DFT results

rSCAN run on Al (Fm-3m) finished: near-Fermi-level density of states (DOS, window half-width ≈ 0.4 eV) = 0.372 states/eV per atom
r2SCAN run on Sr3CdFe2O6 (C2/m) finished: near-Fermi-level density of states (DOS, window half-width ≈ 0.4 eV) = 0.158 states/eV per atom, DOS spin polarization near E_F = -17.54 %, maximum local spin moment = 3.466 μB